Task: estimate the rMS-RPBEl result for Cu6AlGe (space group P4/mmm) (remark: doubtful: it includes the strain energy of another functional's geometry).
Answer: E_f -0.12 eV/atom

Q: What does GGA-PBEsol give for SrCaNI (space group No. 164) (P3m1-type order, 50% pairs of dissimilar atoms)?
A: The E_f is -1.29 eV/atom.

Task: estimate the GGA-PBEsol result for SbRuO3 (space group No. 221) (remark: doubtful).
Answer: E_f -0.62 eV/atom

Q: What does GGA-PBEsol give for Pt2Cu7 (space group No. 162)?
A: The E_f is -0.06 eV/atom.

Task: estimate the GGA-PBEsol result for CaO2 (space group Fm-3m) (remark: doubtful: a missing or small moment may come from starting with too little spin, or none).
Answer: E_f -1.30 eV/atom
Experiment gives CaO2 (I4/mmm) a formation enthalpy of -654.82 kJ/mol (298 K).

Q: What does vdW-DF2 give for KAgO2 (space group No. 12)?
A: The E_f is -0.97 eV/atom.

Task: estimate the PET-OMat-S (machine-learned potential) result for Nb2CoSb (space group No. 11).
Answer: E_f -0.11 eV/atom

Q: What does GGA-PBEsol give for K2AuGaF6 (space group No. 12)?
A: The E_f is -2.26 eV/atom.

Task: estimate the HSE06 result for Li2AlBSe4 (space group No. 82).
Answer: E_f -0.93 eV/atom

Q: What does rev-vdW-DF2 give for SrAuZn2Ga (space group No. 107) (remark: doubtful: it includes the strain energy of another functional's geometry)?
A: The E_f is -0.46 eV/atom.

Q: What does GGA-PBEsol give for InTi2C (space group R-3m)?
A: The E_f is -0.73 eV/atom.

Task: estimate the r²SCAN result for Ti2VSn (space group Cmcm).
Answer: E_f -0.27 eV/atom

Q: What does r²SCAN give for Cd2SnS2Te (space group I4/mmm)?
A: The E_f is -0.43 eV/atom.

Task: estimate the WC result for In2Al4N5As (space group No. 156) (remark: doubtful: it includes the strain energy of another functional's geometry).
Answer: E_f -0.66 eV/atom

Q: What does LDA give for ZrPt2SSe5 (space group No. 156) (remark: doubtful: it includes the strain energy of another functional's geometry)?
A: The E_f is -0.76 eV/atom.

Task: estimate the GGA-PBEsol result for NiAs-type IrSn (space group P63/mmc).
Answer: E_f -0.23 eV/atom

Q: What does r²SCAN give for Sr2MgAg4Ga3 (space group No. 115)?
A: The E_f is -0.31 eV/atom.

Task: estimate the HSE06 result for Rh3AgCu2Al2 (space group Pmmm).
Answer: E_f -0.56 eV/atom

Q: What does HSE06 give for Ga3AlN3P (space group No. 160)?
A: The E_f is -0.52 eV/atom.

Q: What does HSE06 give for Cs3PSeS2 (space group No. 8) (Cm-type order, 33% pairs of dissimilar atoms)?
A: The E_f is -1.00 eV/atom.

Q: What does HSE06 give for CdS (space group No. 136)?
A: The E_f is -0.71 eV/atom.
When CdS (P63mc) is measured, the formation enthalpy is -161.9 kJ/mol, or -0.839 eV/atom (single crystal, 298 K).

Q: What does GGA-PBEsol give for Al5PAs3Sb (space group No. 5) (C2-type order, 50% pairs of dissimilar atoms)?
A: The E_f is -0.38 eV/atom.

Q: What does GGA-PBEsol give for Ag2AlF5 (space group No. 71)?
A: The E_f is -2.25 eV/atom.

Q: What does GGA-PBEsol give for TaNb2W3Al2 (space group No. 5)?
A: The E_f is -0.12 eV/atom.